Simulation summary

According to r2SCAN+rVV10, W2Pt3Pd (space group Pmm2) has a near-Fermi-level density of states (DOS, window half-width ≈ 0.2 eV) of 0.543 states/eV per atom. At the PBEsol+SOC level, the (110) surface of Heusler DyAg2In (4.9 Å film) shows a largest local spin magnetic moment μ_spin of 4.373 μ_B and a largest orbital moment magnitude on any atom of 2.744 μ_B. According to MS0, copper replacing zinc (site 1 of 3) in MgZnSSe (space group Cm, no. 8) (1 in 9) has a total magnetic moment per cell of 1 μ_B and a largest local spin magnetic moment μ_spin of 0.456 μ_B. According to vdW-DF2, a freestanding sheet of magnesium manganese chloride (MgMn2Cl6) (space group C2/m, no. 12) (2 layers) (remark: not the ground state) has a valence band maximum below the vacuum level of 6.98 eV. At the HSE level, ScBi2InO6 (space group R3) shows a formation energy per atom of -1.86 eV/atom. According to GGA-PBEsol, intermetallic Cu4Pd3In3Sn2 (space group Cm, no. 8) has a theoretical band-gap energy of 0.00 eV. At the GGA-PBEsol level, PtBrCl2 (space group C2/c, no. 15) shows a CBM effective mass of 0.55 mₑ. At the HSE level, the (010) surface of Ge3SiC (space group Cm, no. 8) (5.5 Å film) shows a valence band maximum below the vacuum level of 4.80 eV. At the r²SCAN level, CoS2Cl2 (space group C2/m, no. 12) shows a formation energy per atom of -0.57 eV/atom. At the r²SCAN level, HfZrNiGeSi (space group Cm, no. 8) shows a crystal density of 8.856 g cm⁻³, a mean nearest-neighbour distance of 2.481 Å, a unit-cell parameter a of 9.798 Å, a cell parameter along the b axis of 3.891 Å, a c lattice constant of 9.561 Å and an interaxial angle β in the conventional cell of 118.0 deg. According to TPSS, a freestanding sheet of tantalum tungsten molybdenum oxide (Ta2WMoO11) (space group R3m, no. 160) (2 layers) (remark: doubtful) has an orientationally averaged effective hole mass (harmonic average) of 1.590 mₑ. According to GGA-PBEsol, Co6Al5CdSi3 (space group C2/m) (close pair) has a near-Fermi-level density of states (DOS, window half-width ≈ 0.4 eV) of 0.626 states/eV per atom and a binding energy Eb of the defect pair (negative for attraction) of -0.192 eV. At the HSE level, neutral antisite tin on the zirconium sublattice (15-fold site) in intermetallic Zr5AlSn2 (space group C2/c, no. 15) (32-atom cell, from the pure elements) (remark: doubtful: it includes the strain energy of another functional's geometry) shows a formation enthalpy of 0.92 eV. According to HSE, silicon replacing iron in D019 Fe3Ga (1 in 18) (remark: doubtful: it includes the strain energy of another functional's geometry) has a substitution energy E_sub of 0.04 eV. According to DFT-LDA, TiPo (space group P63/mmc, no. 194) has a theoretical band-gap energy of 0.00 eV. At the r²SCAN level, a neutral Cu vacancy (site 1 of 4) in Cu9ZnGa2 (space group P4/mmm) (48-atom cell, from the pure elements) shows a formation enthalpy of 1.00 eV.